Computed values

compound; system; method; remark; e²qQ/h of ⁷³Ge [MHz]; asymmetry parameter η
argutite (GeO₂); N replacing O complexed with N replacing O, charge +1, spin 1/2, about C1 symmetry, nucleus: Ge with 5 O at 1.87 to 1.89 Å and 1 N at 2.08 Å, 3.11 Å from the atom with the most spin; HSE06 hybrid DFT; "this charge is never the stable one; the sign means little, as η is near 1"; 19.7; 0.98